Calculated properties

crystal, symmetry, theory, result
Sr-In-Sn compound Sr₂In₃Sn, Cm, DFT (r2SCAN), interband ε_2 at 3 eV 15; interband ε_2 at 5 eV 4.3
Y₂Sc₂CSb₂, I4/mmm, DFT (r2SCAN), interband ε_2 at 0.5 eV 31; interband ε_2 at 0.75 eV 20; interband ε_2 at 1 eV 17; interband ε_2 at 1.25 eV 12; interband ε_2 at 1.5 eV 9.1; interband ε_2 at 2 eV 7.9